Compound & Symmetry & Theory & Remark & Alloy formation energy referenced to the Fm$\bar{3}$m phases of lead and silver [meV per atom] \\
\hline
cubic Pb$_{3}$Ag & Pm$\bar{3}$m, no. 221 & DFT-PBE & doubtful: the cell and its end members may not have kept one structure & 84.41 \\